Compound, Method, Shortest distance to an O atom at the transition state of the lowest-barrier hop [angstrom], "Adatom height at the transition state of the easiest hop, relative to the clean surface's outermost atom [angstrom]", Atoms-in-molecules (AIM) charge at the saddle point of the minimum-barrier hop [e], Absolute Hirshfeld spin moment of the adatom at the saddle point of the easiest hop [μ_B]
a single B adatom on bare MgO(100), r²SCAN+rVV10, 2.00, 1.48, -0.24, 0.57